First-principles data

CaTi₂O₄ (No. 63) by r2SCAN => bulk modulus 195 GPa
ScTi₂Ga₄ (No. 139), non-spin-polarized by r2SCAN => bulk modulus 110 GPa
MnSnF₄ (No. 36) by r2SCAN+U => bulk modulus 34 GPa
CuInGeSe₄ (No. 82) by r2SCAN+rVV10 => bulk modulus 40 GPa